Computed values

## gaseous NbF4(NHtBu), name: (tert-butylamido)tetrafluoroniobium
r²SCAN-D4//ωB97X-D3(BJ) results
remark: not checked against measurements; the ion is at best metastable
ionization energy (adiabatic): 8.77 eV

## Aurivillius-phase strontium bismuth tantalate (space group Cmc21, No. 36), Cd(Ta), chemical potentials referenced to the elemental phases
rev-vdW-DF2 with HSE06 band edges results
remark: not checked against measurements
formation energy with the Fermi level at midgap: 9.11 eV
defect charge state q (E_F at midgap): -3 e

## copper dialuminide (space group I4/mcm, No. 140), unsupported 1.1-nm-thick nanosheet with (100) faces, made, 11 atomic planes, both surfaces truncated at the Al plane 1.09 Å above the next Al plane, ordered array of 3.5 N adatoms per nm² on the upper surface, current in the [001] direction at 300 K, site-projected within atomic spheres
DFT-r2SCAN results
remark: partly reconstructed from the ideal cut
G_layer/G_total (ballistic, layer 6 from the top, Cu): 14.6 %
G_layer/G_total (ballistic, layer 7 from the top, Al): 6.4 %
G_layer/G_total (ballistic, layer 8 from the top, Al): 5.3 %
G_layer/G_total (ballistic, layer 9 from the top, Cu): 15.9 %
G_layer/G_total (ballistic, layer 10 from the top, Al): 6.4 %
G_layer/G_total (ballistic, layer 11 from the top, Al): 6.1 %

## chlorinated rutile TiO2(110), with 2.6 terminal Cl and 2.6 bridging Cl per nm², O atom (bonded to H and C; donating an H bond to O) of intact adsorbed HCOOH, surface concentration Γ = 0.87 nm⁻²
r²SCAN+rVV10 results
length of the O–H bond: 1.02 angstrom
length of the O–C bond: 1.28 angstrom
H···O distance of the donated hydrogen bond: 1.55 angstrom
vertical position with respect to the top non-H surface atom prior to adsorption: 0.9 angstrom

## O_i defect in amorphous In-Ga oxide, cation ratio In:Ga = 1:5, at a site where it relaxes in charge state 0 to a peroxide ion, with O–Ga bonds of 2.00 and 2.09 Å on one O and 1.87 and 1.99 Å on the other
DD-PBE0 results
remark: a learned potential made the glass; not checked against measurements, and a related check on crystals missed; a single hole may be bound too weakly; one site in one model
(2-/1-) charge transition level below the CBM: 2.49 eV
(2-/1-) charge transition level above the VBM: 1.89 eV

## C_Si near the SiO2/4H-SiC heterointerface, model 3 with both polar faces, Si-face (0001) 4H-SiC/a-SiO2 interface 1, site 1.7 Å into the SiO2, bonded to 4 O
DFT-HSE06 results
remark: one site in one model; a metastable level; this method missed its lab check; includes rebonding
optical transition level for charge -2 → -1 above E_V of 4H-SiC: 0.34 eV
E_relax after vertical transition (-2 → -1): 1.97 eV
mass-weighted structural difference between the equilibrium geometries in charge states -1 and -2: 7.8 amu^½ Å

## Co(CO)3(NO)* on CoSi2(111) (Si-terminated) with 8.1 Cl per nm² pre-adsorbed, surface cell area 1.12 nm²
rev-vdW-DF2 results
remark: this method missed its lab check on clean surfaces; the surface itself rearranges
chemisorption or physisorption energy (negative if bound): -0.29 eV
change in adsorption energy relative to the clean surface (positive = weaker binding): 0.10 eV

## a-InGaZnO (In:Ga:Zn = 4:1:1), O atom (bonded to 2 In, 1 Ga and 1 Zn; 3.66 Å from the defect) at an O vacancy holding one H (charge -1; as H on metal; the missing O was bonded to 2 In, 1 Ga and 1 Zn; nearest metals Zn at 2.0 Å, In at 2.2 Å, In at 2.3 Å, Ga at 2.5 Å and Ga at 3.3 Å)
DFT-r2SCAN results
remark: such values missed their lab check; a learned potential made the glass; it may ionize in a larger cell; metals trap two of the electrons, and in HSE06 such forms are almost never as stable as charge +1
oxygen-17 quadrupolar coupling C_Q: -1.85 MHz
electric field gradient asymmetry parameter: 0.31

## reactant complex of the gas-phase abstraction Cu(P(CH3)3)(acac) + O → Cu(CH3C(O)CHC(CH2)O)(P(CH3)3) + OH, triplet; acac: acetylacetonate
r²SCAN-D4//ωB97X-D3(BJ) results
remark: not checked against measurements
enthalpy at 298 K with respect to the infinitely separated reactants: -200.7 kJ/mol

## the reactant complex of the gas-phase insertion TiI4 + GeH2 → Ti(GeH2I)I3, singlet
r²SCAN-D4//ωB97X-D3(BJ) results
remark: not checked against measurements
enthalpy at 298 K with respect to the infinitely separated reactants: -94.6 kJ/mol

## ZrO2:Al (Pca2₁, 12.5% cation-site substitution, 3.12% of O sites vacant for charge balance), (111) film, +2% epitaxial strain, one Zr28Al4O62 SQS supercell
r²SCAN+rVV10 results
remark: not checked against measurements; the polar phase is strongly distorted
lattice constant a: 5.266 angstrom
b-axis length: 5.041 angstrom
c: 5.111 angstrom

## the reaction Al(CH3)3I* + ZrI3* → Al(CH3)2I* + Zr(CH3)I3* on Al-terminated D023-ZrAl3(110)
rev-vdW-DF2 results
remark: this method puts whole depositions too far uphill; an adsorbate has partly split
energy change of the surface reaction, each species adsorbed on its own: -0.75 eV

## (110) CuCl, ligand transfer Cl* + Si(CH3)3(NMe2) → NMe2* + SiCl(CH3)3, which hands NMe2 to a top Cu atom (originally bonded to 3 Cl), 1.60 nm² surface cell
r²SCAN+rVV10 results
remark: the whole slab distorted, so it may not be the real surface
N-Cu separation at the saddle point (bond formed in the reaction): 1.89 angstrom
Si-Cl separation at the saddle point (bond formed in the reaction): 2.26 angstrom
Si-N separation at the saddle point (bond broken in the reaction): 2.76 angstrom
Cl–Cu separation at the saddle point (shortest of 3 bonds broken in the reaction): 2.22 angstrom
Cl–Cu separation at the saddle point (longest of 3 bonds broken in the reaction): 2.69 angstrom
lower bound on the magnitude of the transition-state imaginary frequency: 94 cm-1

## amorphous gallium zinc oxide with an atomic Ga:Zn ratio of 1:2, O atom (bonded to 1 Ga and 2 Zn; 2.01 Å from the defect) at interstitial H (charge +1; as a hydroxyl; nearest metals Ga at 2.4 Å, Zn at 2.5 Å, Zn at 2.6 Å, Zn at 2.8 Å and Ga at 2.9 Å)
HSE06 on r²SCAN geometries results
remark: such values missed their lab check; a learned potential made the glass; includes a lasting rearrangement of the glass
oxygen-17 quadrupolar coupling C_Q: 4.27 MHz

## germanium, Ga(Ge)-In(Ge) complex, spin-polarized, total moment 1 μB at charge state -1 and 0 μB at charge state -2
HISS results
remark: the pair isn't bound at some charges; such values missed their lab check
FWHM at 0 K of the luminescence from electron capture by a centre of charge -1: 0.15 eV
0 K emission peak width (FWHM) for capture of a VBM hole by the -2 charge state: 0.12 eV

## a-CaMgSi2O6, reaction Mg-O + HF → Mg-F + H-O of one molecule with one Mg-O bond, at one 1.91 Å bond picked for a low product, with the attacked Mg bonded to 5 O, and the leaving O to 1 Si, 1 Mg and 1 Ca at angles of 98° and 123° to the bond, in the product
r²SCAN+rVV10 results
remark: a learned potential made the glass; other bonds change too; the molecule falls apart with no barrier; the attacked bond doesn't fully break
separation between the Mg under attack and the departing O: 2.01 angstrom
distance from the molecule-derived F to the attacked Mg site: 2.04 angstrom
distance between the attacking molecule's fluorine and the transferring hydrogen: 2.89 angstrom
distance between the leaving O and the transferred H: 0.98 angstrom

## O vacancy near the interface of a nitrogen-treated SiO2 layer on Si(001), 2-coordinated site (all Si) in amorphous SiO2, 0.1 Å away from interface 1
DFT-HSE06 results
remark: one site in one model; shallow levels aren't counted
stable charge state throughout the Si band gap: 0.00 e

## (111) face of bare aluminum, ordered monolayer of the thiol C18H38S (R-SH → RS* + ½ H2, R = octadecyl)
BEEF-vdW on rev-vdW-DF2 geometries results
remark: this kind of calculation missed its lab check
most favourable monolayer density in terms of energy per molecule (of 3.63, 4.15 and 4.84): 3.63 molecules/nm²

## (110)-oriented GaP with a clean surface, etch step *GaCl + HCl(g) → *GaCl-Cl + H (on 1 P), where Cl is shared with Ga (HCl splitting its H-Cl bond; once the site has reacted with 1 HCl), 1.25 nm² surface cell
r²SCAN+rVV10 results
length of the newly formed Ga-Cl bond in the product: 2.37 angstrom

## (2×1)-reconstructed silicon (100) surface with one bromine atom bonded to each dimer atom, one impact of a neutral 50 eV Ar atom, at normal incidence onto a 0 K slab, aimed 0.1 Å from the highest Si, flight line 0.77 Å from Br (height 2.1 Å above the top) and 0.10 Å from Si (at the top)
r²SCAN molecular dynamics results
remark: not checked against measurements; one trajectory, not a mean
Ar kinetic energy after reflection: 3.69 eV
E_f/E_i of the scattered Ar: 7.4 %
Ar reflection angle (from the surface normal): 17 deg
angular deflection of the scattered argon from its initial direction: 163 deg
kinetic energy of the SiBr ejected from the front: 2.89 eV
exit angle of the SiBr ejected from the front (from the normal): 39 degrees

## amorphous indium gallium oxide with an atomic In:Ga ratio of 3:1, Ga atom (bonded to 4 O; 3.09 Å from the defect) at an O vacancy (charge +2; the missing O was bonded to 3 In; nearest metals In at 2.5 Å, In at 2.6 Å, In at 2.9 Å, Ga at 3.1 Å and In at 3.2 Å)
HSE06 on r²SCAN geometries results
remark: such values missed their lab check; a learned potential made the glass; includes a lasting rearrangement of the glass
nuclear quadrupole coupling constant C_Q of ⁷¹Ga: 26.2 MHz

## gallium antimonide, Ti(Ga), spin-polarized, total moment 1 μB at charge state 0 and 2 μB at charge state -1
HISS results
remark: this method missed its lab check
(1-/0) charge transition level above the VBM: 0.44 eV
(1-/0) charge transition level below the CBM: 0.64 eV

## gaseous Ru(allyl)(CO)3, name: (allyl)tricarbonylruthenium
binary-encounter-Bethe (BEB) theory on G0W0 levels//ωB97X-D3(BJ) results
remark: not checked against measurements
50 eV total electron ionisation (EI) cross-section: 21.3 Å²
70 eV total electron ionisation (EI) cross-section: 23.0 Å²
100 eV total electron ionisation (EI) cross-section: 22.9 Å²
200 eV total electron ionisation (EI) cross-section: 18.8 Å²
500 eV total electron ionisation (EI) cross-section: 11.4 Å²
1000 eV total electron ionisation (EI) cross-section: 6.98 Å²

## aqueous cleavage of the Si-C bond of SiF3-C6H5 (a cluster model of a low-k film, as made or after a plasma) by acid hydrolysis with H3O⁺, extra explicit waters: 3, etchant: 1 M, mechanism: associative
LC-ωPBE-D3(BJ)/SMD//B3LYP-D4 results
remark: this method missed its lab check; the change with temperature is unreliable; probably too high, as the hydronium must stay beside the bond
log10 of the Eyring rate constant per bond (s⁻¹) at 80 °C and 1 M etchant: -10.6
log10 of the Eyring rate constant per bond (s⁻¹) at 160 °C and 1 M etchant: -8.3

## amorphous indium gallium oxide with an atomic In:Ga ratio of 1:2, O atom (bonded to 1 In and 2 Ga at 1.83 to 2.09 Å), defect-free quenched configuration #4
DFT-r2SCAN results
remark: such values missed their lab check; a learned potential made the glass
oxygen-17 quadrupolar coupling C_Q: 4.85 MHz
electric field gradient asymmetry parameter: 0.22

## rhodium aluminide (space group Pm-3m, No. 221), Li(Al)
DFT-r2SCAN results
partial charge on lithium from Bader analysis: 0.84 e
atomic magnetic moment of lithium: 0 μB
relaxation volume: -2.7 Å³
closest Li-Rh contact: 2.61 angstrom
closest Li-Al contact: 2.94 angstrom

## a-InGaZnO (In:Ga:Zn = 2:3:1), Ga atom (neighbours O at 1.84, 1.84 and 1.85 Å; H at 1.62 Å; nearest metal Ga at 3.11 Å; 1.62 Å from the defect) at an O vacancy holding one H (charge +1; as H on metal; the missing O was bonded to 1 In and 2 Ga; nearest metals Ga at 1.8 Å, In at 2.2 Å, Ga at 2.5 Å, Ga at 3.4 Å and Ga at 3.8 Å)
LAK ΔSCF on r²SCAN geometries results
remark: not checked against measurements; a learned potential made the glass; without the cell's charged background, about 0.2 eV higher per unit of positive charge
XPS chemical shift ΔE_b of the Ga 2p level relative to its mean in the defect-free film: -0.19 eV

## bare cubic TaN(100), distorted, C atom (bonded to H, 2 C and Mg, and to Ta of the surface; C-C 1.42 to 1.43 Å, C-Mg 2.38 Å, C-surface Ta 2.81 Å) of intact adsorbed MgCp2, coverage 0.65 per nm²
PBEsol ΔSCF on r²SCAN+rVV10 geometries results
remark: not checked against measurements; the thin slab distorts; the surface is metastable, as it has a lower form; partly dissociated, with a bond stretched by over 18%; the slab is probably too thin, so it may be 0.4 eV off
core-level C 1s binding-energy shift (relative to C bonded to H, 2 C and Mg in gaseous MgCp2, after adding the adsorbate-free surface's work function): -1.50 eV

## a-InGaZnO (In:Ga:Zn = 1:1:4), Zn atom (with a share of the trapped electrons; neighbours O at 1.96, 1.99 and 2.04 Å; nearest metal Zn at 2.48 Å; 2.11 Å from the defect) at an O vacancy with one H 3.8 Å away (charge -1; as H on metal; the missing O was bonded to 1 In, 1 Ga and 2 Zn; the metals nearest to the vacant site are Zn at 1.6 Å, In at 1.6 Å, Zn at 2.1 Å, Zn at 2.4 Å and Ga at 2.9 Å)
LAK on r²SCAN geometries results
remark: such values missed their lab check; a learned potential made the glass; it may ionize in a larger cell; metals trap two of the electrons, and in HSE06 such forms are almost never as stable as charge +1
⁶⁷Zn NQCC (C_Q): 27.8 MHz
electric field gradient asymmetry parameter: 0.13

## clean (0001) surface of ruthenium, band of the antisymmetric C-H stretch of CH3 bonded to C (4 modes per cell) at the reacting site after the step ZnEt2 → ZnEt* + Et*, cell area 1.0 nm²
rev-vdW-DF2 results
remark: not checked against measurements; the product may have lower forms
I_IR per cell (E ⊥ surface): 19 km/mol

## Si-Si + 2H complex at a regular bond near the Si4O5N2/Si(001) interface, 0.1 angstroms inside the Si4O5N2 (amorphous) from interface 2
DFT-r2SCAN results
remark: one site in one model; a lower state of another sort isn't counted; not checked against measurements
energy released on binding 2 free H atoms at constant charge 0: 4.14 eV
binding energy of 2 H atoms with respect to free atoms, positive for bound, Fermi level at the Si valence-band edge: 4.14 eV
energy released on binding 2 free H atoms, E_F at mid-gap of Si: 4.14 eV
energy to remove 2 H atoms to the free-atom limit, Fermi level at the bottom of the Si conduction band: 4.14 eV

## gaseous Ge(SMe)4, name: tetrakis(methanethiolato)germane
binary-encounter-Bethe (BEB) theory on G0W0 levels//ωB97X-D3(BJ) results
remark: this method missed its lab check
total electron-impact ionization cross section at the peak: 32.8 Å²